Simulation summary

Within transition-state theory on r2SCAN+rVV10, the reaction Zr-O + CH3OH → Zr-OCH3 + H-O of one molecule with one Zr-O bond in amorphous ZrO2 (at one 2.18 Å bond picked for a low product, with the attacked Zr bonded to 6 O, and the leaving O to 4 Zr at angles of 100°, 103° and 106° to the bond) (remark: not checked against measurements; a learned potential made the glass; other bonds change too; the attacked bond doesn't fully break; no tunnelling or back reaction) is found to have a decadic logarithm of the kinetic prefactor in s⁻¹ with the zero-point vibrational term at 25 °C of 14.8, a decadic logarithm of the kinetic prefactor in s⁻¹ with the zero-point vibrational term at 400 °C of 13.9 and a decadic logarithm of the kinetic prefactor in s⁻¹ with the zero-point vibrational term at 900 °C of 13.7. Within r2SCAN+rVV10 with HSE06 band edges, iridium at the cadmium position in wurtzite cadmium sulfide [P6$_3$mc] is found to have a zero-phonon transition energy for electron capture by the q = +1 defect of 1.15 eV, a d$_{FC}$ (electron capture, initial charge state +1) of 0.39 eV, a mean energy of the phonons coupled to electron capture by a center of charge +1 of 31 meV, a lower-bound Huang-Rhys factor for capture of an electron by the defect with charge +1 of 12.7, a classical nonradiative multiphonon (NMP) barrier for electron capture in charge state +1 of 0.38 eV and a photoluminescence linewidth at 300 K for recombination of a conduction-band electron with the defect in charge state +1 of 0.35 eV. An O atom (bonded to 2 In and 2 Zn; 3.32 Å from the defect) at an O vacancy (charge 0; the missing O was bonded to 3 In; nearest metals In at 1.9 Å, In at 1.9 Å, In at 2.3 Å, Zn at 3.5 Å and Zn at 3.5 Å) in a-InGaZnO (In:Ga:Zn = 3:1:2) was studied in DFT (r2SCAN) (remark: not checked against measurements; a learned potential made the glass; with the core hole its sign may differ), where its O 1s BE shift (initial state only) vs. mean O BE of the defect-free film equals -0.07 eV and its initial-state ΔBE(O 1s) vs. the same atom without the defect equals 0.00 eV. Within r2SCAN+rVV10//rev-vdW-DF2, an adlayer of atomic Ni on Ni/Si-terminated NiSi(010) (axes b < a < c) (supercell area of 1.16 nm²) (remark: not checked against measurements; the surface itself rearranges; at best metastable in rev-vdW-DF2; may include the slab's own magnetism; may be far too high, as forms that rebuild the surface were set aside) is found to have an average formation energy per adsorbed species at 23.4 per square nanometre, referred to solid nickel of 0.11 eV.